DFT results

Calculations on orthorhombic TaNbW6S12Se4 (Imm2, #44) with SG4 (remark: doubtful: it includes the strain energy of another functional's geometry) yield a ΔEf of -0.84 eV per atom.